formula & case & method & remark & initial-state Ga 1s binding energy relative to the average for gallium in the defect-free film [eV] \\
\hline
a-InGaZnO$_4$ (cooling rate 3 K/ps) & Ga atom (neighbours O at 1.81, 1.83, 1.86 and 1.97 Å; nearest metal Zn at 2.87 Å), defect-free, quenched sample 2 & r²SCAN & not checked against measurements; a learned potential made the glass & -0.15 \\